Within r2SCAN ΔSCF on r2SCAN+rVV10 geometries, a Zn atom (in C2H5Zn; bonded to C, and to 2 O of the surface) of reacted ZnEt2 (split into C2H5Zn (on O) and C2H5 (on Zn)) on hydroxylated (0001) surface of wurtzite ZnO with 5.6 bridging OH groups per nm² (coverage 0.92 × 10¹⁴ cm⁻²) (remark: its lab check passed, but had no case like this; the slab has an unscreened polarization field; the slab's own field lowers the top's lines by roughly 0.2 eV against the substrate's; other products may be lower) is found to have a binding energy offset of the zinc 2p3/2 photoemission peak from the substrate's own peak of 0.73 eV and an initial-state term of ΔEB(Zn 2p3/2) relative to the substrate line of 0.61 eV.